{"compound": "wurtzite AlN", "space_group": "P63mc", "system": "Ta on Al's site, net spin 0 μB at charge +2 and 1 μB at charge +1", "method": "HISS", "remark": "such values missed their lab check", "photoluminescence linewidth at 0 K for recombination of a conduction-band electron with the defect in charge state +2 [eV]": 0.50, "full width at half maximum of the emission band at 0 K for hole capture at charge +1 [eV]": 0.53}
{"compound": "HfZrO4 (HZO)", "space_group": "Pc", "system": "Al(Hf)-Ta(Hf) complex, polar orthorhombic phase, Hf and Zr in alternate (001) planes, charge -1, spin 1/2, about C1 symmetry, nucleus: Ta with 7 O at 1.97 to 2.34 Å, part of the defect and with the most spin", "method": "HSE06", "remark": "transition-metal guests' couplings missed their lab check; much of the isotropic part may be the PAW potential's error; the PAW potential made test molecules' isotropic parts too large; the orbital term is left out, and may be large; the isotropic part lacks core polarization; in a test radical the isotropic part was over 25% off the all-electron value", "¹⁸¹Ta principal hyperfine constant of smallest magnitude [MHz]": -379, "A(¹⁸¹Ta) principal component (intermediate in magnitude) [MHz]": -412, "¹⁸¹Ta hyperfine tensor principal value of largest magnitude [MHz]": -623}
{"compound": "hexafluorobutadiene adsorbed on bare In0.5Ga0.5As(110)", "system": "adsorbed as the whole molecule, 0.69 per square nanometre", "method": "r²SCAN+rVV10", "remark": "this method missed its lab check; the alloy is an ordered stand-in", "energy of adsorption, negative when adsorption is favorable [eV]": -1.26}
{"compound": "4H-silicon carbide", "space_group": "P63mc", "system": "point defect Al(i), 4H polytype, +1 charge state, defect concentration 1×10²⁰ cm⁻³, free-carrier scattering neglected, directionally averaged", "method": "HSE06 (partly with r²SCAN force constants) + T-matrix and Boltzmann transport", "remark": "the same calculation in r2SCAN missed its lab check on dopants that give free carriers; the defect's scattering is probably a little low; from a small supercell, whose images affect the defect strongly", "relative reduction in κ_ph (300 K) [%]": 55, "increase in inverse thermal conductivity at 300 K [m K/kW]": 2.6}